With AM05, we obtain for Cu₃Pd₂ (space group C2/m) a DOS within ~0.2 eV of EF of 0.324 states/eV per atom.

Calculations on HfNi₂Ge₂ (space group I4/mmm) with SCAN yield a DOS within ~0.2 eV of EF of 0.513 states/eV per atom.

With DFT (LDA), we obtain for Pt₃Ir₅ (space group P4/mmm) a DOS within ~0.2 eV of EF of 1.285 states/eV per atom.

Calculations on SnTiGe2Te2 (space group P4mm) (+2.4% uniaxial strain along [001], other dimensions held) with DFT (LDA) yield a DOS within ~0.2 eV of EF of 0.461 states/eV per atom, an energy difference ΔE with respect to the unstrained lattice of 3.715 meV per atom and a uniaxial stress (tension positive) of 2.096 GPa.

Calculations on InCu3 (space group P-6m2) with r2SCAN+SOC (remark: doubtful) yield a DOS within ~0.2 eV of EF of 0.249 states/eV per atom.

Calculations on Nb3Ta2Mo4 (space group P-3m1) with DFT-r2SCAN (remark: doubtful) yield a DOS within ~0.2 eV of EF of 0.690 states/eV per atom.

Calculations on HgRuMo (space group I4mm) (at the lattice parameters of MoRuAu) with HSE12s yield a DOS within ~0.2 eV of EF of 0.389 states/eV per atom and a mean Fermi velocity ⟨vF⟩ of 4.887 10⁵ m/s.

Calculations on L12-ordered CuAu₃ (applied [110]–[001] shear of +3.6%) with DFT-HSE06 (remark: doubtful: the k-mesh, or the interpolation on it, may be too coarse) yield a DOS within ~0.2 eV of EF of 0.262 states/eV per atom and a mean Fermi velocity ⟨vF⟩ of 10.18 10⁵ m/s.

With MS1, we obtain for LaZn₄ (space group I4/mmm) a DOS within ~0.2 eV of EF of 0.297 states/eV per atom.

With DFT-r2SCAN, we obtain for In₂Ag₂Se₃S (space group Pm) (uniaxial strain ε = -1% along [010]) a DOS within ~0.2 eV of EF of 0.041 states/eV per atom, an energy difference ΔE with respect to the unstrained lattice of 0.326 meV per atom and a uniaxial stress (tension positive) of -0.372 GPa.

Calculations on CdGeBi₂ (space group I4̄2d) (at the lattice parameters of CdPbBi₂) with DFT-r2SCAN yield a DOS within ~0.2 eV of EF of 0.136 states/eV per atom.

With WC, we obtain for AuInSb₂ (space group P4̄m2) (at the lattice parameters of InGaSb₂) a DOS within ~0.2 eV of EF of 0.530 states/eV per atom.